DFT results

r²SCAN+U predicts that NiPtTaO6 (space group P42nm) has a Fermi-level DOS projected onto Ni 3d orbitals (per eV per Ni atom) of 0.20, a Fermi-level DOS projected onto Pt 5d orbitals (per eV per Pt atom) of 0.76, a Fermi-level DOS projected onto Ta 5d orbitals (per eV per Ta atom) of 0.061 and a Fermi-level DOS projected onto O 2p orbitals (per eV per O atom) of 0.27.
r²SCAN+rVV10 shifted to the HSE06 gap predicts that Cl4 F2 Nb1 Rb2 (space group C2/m) has a static refractive index n(0) of 1.69, an ε∞ of 2.85, a refractive index at 589 nm of 1.72, a zero-frequency electronic birefringence Δn(0) of 0.093, a birefringence at 589 nm of 0.111 and a photon energy at which the direct absorption coefficient reaches 1 μm⁻¹ of 3.11 eV.
r²SCAN+U predicts that Fe2AlO4 (space group P4122) has a net magnetization of 0.16 T.
r²SCAN+rVV10 gives CsTlHgBr4 (space group P21/m) a Vzz at the Cs nucleus of -2.05 ×10²¹ V/m², an electric field gradient asymmetry η at the cesium nucleus of 0.85, a magnitude of CQ(Cs) of 0.170 MHz, a max. NQR freq. (Cs) of 0.034 MHz, a Vzz at the Tl nucleus of -7.14 ×10²¹ V/m² and an electric field gradient asymmetry η at the thallium nucleus of 0.44.
r²SCAN gives Ca1 La5 Zn6 (space group Cmmm) a formation energy per atom of -0.3 eV per atom.
r²SCAN gives Fe3 Ge1 (space group Pm-3n) an elastic shear modulus of 69.6 GPa, a modulus of elasticity of 183 GPa, a transverse contraction ratio of 0.31, a ρ_calc of 8.04 g/cm^3, a bulk modulus of 163 GPa and a universal anisotropy index A^U of 2.4.
r²SCAN gives Ba3 Cr2 S6 (space group R-3c) a band gap pressure coefficient of 9.3 meV/GPa, a computed hydrostatic deformation potential of the gap (dE_g/dlnV) of -0.55 eV, a computed volume deformation potential of the minimum direct band gap of -0.13 eV, a d ln M/d ln V of 0.34 and a bulk modulus of 58.4 GPa.
r²SCAN+rVV10 predicts that C12H20N6O8S2Zn (space group C2/m) has a hole effective mass along the b axis of 1.6 m₀ and a hole effective mass mh* at 9° from the (100) normal of 11 m₀.
r²SCAN gives Ce2 H2 Sn1 (space group I4/mmm) a shortest Ce–H bond length of 2.37 Å and a shortest Ce–Sn bond length of 3.40 Å.
r²SCAN+rVV10 shifted to the HSE06 gap gives At1 Br4 Cs1 (space group C2/c) a photon energy at which the direct absorption coefficient reaches 1 μm⁻¹ of 3.13 eV, a computed excess of the optical onset over the energy gap of 0.26 eV, a photon energy at which the direct absorption coefficient reaches 10 μm⁻¹ of 3.58 eV, a direct-transition absorption coefficient α(589 nm) of 0.00 per μm and a maximum theoretical PV efficiency for a 0.5-micrometer-thick absorber (direct absorption only) of 3.3 %.
r²SCAN+rVV10 gives C5H5Br2N3 (space group Pbcn) a convex hull distance ΔE_hull of 231 meV per atom, a cohesive energy of 4.58 eV per atom and a ρ_calc of 2.56 g/cm^3.
r²SCAN predicts that Ca2 Ge1 Pt2 (space group C2/c) has a Fermi-level DOS projected onto Ca 3d orbitals (per eV per Ca atom) of 0.31, a Fermi-level DOS projected onto Pt 5d orbitals (per eV per Pt atom) of 0.25, a Fermi-level DOS projected onto Ge 4s orbitals (per eV per Ge atom) of 0.032 and a Fermi-level DOS projected onto Ge 4p orbitals (per eV per Ge atom) of 0.65.
r²SCAN gives Co1 Ge2 La1 Rh1 (space group I-4m2) an average La Bader charge of 1.57 e, an average Co Bader charge of -0.10 e, an average Rh Bader charge of -0.80 e and an average Ge Bader charge of -0.34 e.
r²SCAN+rVV10 gives Cl6 H1 Np1 (space group P-1) a convex hull distance ΔE_hull of 34 meV per atom, a cohesive energy of 3.41 eV per atom, a ρ_calc of 3.59 g/cm^3 and a formation energy E_f calculated with spin–orbit coupling (SOC) of -1.536 eV per atom.
r²SCAN gives Ag5 Bi1 F8 (space group I-4) a silver 4d occupation number per atom of 9.9, a normalized first moment of the occupied Ag 4d projected density of states about the VBM of -1.22 eV, a bismuth 6s occupation number per atom of 1.9, a normalized first moment of the occupied Bi 6s projected density of states about the VBM of -8.17 eV, a bismuth 6p occupation number per atom of 1.0 and a normalized first moment of the occupied Bi 6p projected density of states about the VBM of -5.15 eV.
r²SCAN+rVV10 predicts that I5 In1 Tl4 (space group I4/m) has a m*_DOS (electrons) of 0.76 m₀, an effective density of states for electrons at T = 300 K of 1.6e+19 cm^-3, an energy separation to the next conduction band of 0.56 eV, an effective mass (holes) of 0.54 m₀, a mdh* of 1.3 m₀ and a hole effective density of states (Nv) at 300 K of 3.9e+19 cm^-3.
r²SCAN predicts that Al1 Cu1 La6 (space group I4/mmm) has a shortest La–Al bond length of 3.23 Å, a shortest La–Cu bond length of 3.23 Å and a nearest-neighbour La–La distance of 3.48 Å.
r²SCAN gives Ge1 In2 Pd5 (space group Pbam) an imaginary dielectric function ε2 (interband only) at 0.5 eV of 127, an imaginary dielectric function ε2 (interband only) at 0.75 eV of 69, an imaginary dielectric function ε2 (interband only) at 1 eV of 35, an imaginary dielectric function ε2 (interband only) at 1.25 eV of 19, an imaginary dielectric function ε2 (interband only) at 1.5 eV of 15 and an imaginary dielectric function ε2 (interband only) at 2 eV of 14.
r²SCAN predicts that Ba2AgZn3Al4 (space group P-4m2) has a compression modulus of 53 GPa.
HSE predicts that Ac1 Np2 Rb3 S6 (space group C2/m) has a computed band gap Eg of 1.7 eV.
r²SCAN gives Y3IrAu2 (space group P4/mmm) a compression modulus of 106 GPa.
r²SCAN predicts that Pd2 Rh3 V3 (space group Pmmm) has a density of electronic states at εF of 0.78 per eV per atom.
r²SCAN predicts that Ga2 Pt1 Rh1 Ti2 (space group P-6m2) has a net spin moment of 0.0 μ_B/atom.
r²SCAN gives B1 Ca2 Ge1 Pd6 (space group R-3m) an average Bader volume per Ca atom of 13.8 Å3, an average Bader volume per Pd atom of 20.8 Å3, an average Bader volume per Ge atom of 17.1 Å3 and an average Bader volume per B atom of 6.2 Å3.
r²SCAN predicts that Mo1 Pt8 (space group I4/mmm) has a formation energy per atom of -0.2 eV per atom.
r²SCAN+rVV10 predicts that Na2 Np1 Te3 (space group C2/m) has a shortest Np–Te bond length of 3.05 Å and a shortest Na–Te bond length of 3.13 Å.
HSE gives C3H7ClOSn (space group P21/c) a computed smallest direct band-gap energy Eg,dir of 4.11 eV, a computed Eg (with SOC) of 4.09 eV and a computed minimum direct band gap with spin-orbit coupling of 4.09 eV.
r²SCAN+SOC predicts that FeTiAsO6 (space group P-31c) has a MCA constant of -0.32 MJ/m³ and an anisotropy energy E_ani of -0.18 meV per magnetic atom.
r²SCAN gives In2 Mg3 Sn3 (space group C2) a lightness in the CIE L*a*b* color space of 92, a color coordinate a* of 0.00, a CIELAB b* of 0.00 and a C*ab of 1.
r²SCAN gives Sb1 Ti1 Zn1 (space group P4/nmm) a C11 of 131 GPa, a C12 of 53.9 GPa, a C13 of 60.4 GPa, a C33 of 198 GPa, a C44 of 57.6 GPa and a C66 of 56.1 GPa.
HSE gives Cs1 O1 Tl1 (space group C2/m) a computed band gap Eg of 2.2 eV.
r²SCAN+rVV10 predicts that Br8 Hg2 Rb1 Ru1 (space group P-1) has a formation energy per atom of -0.7 eV per atom.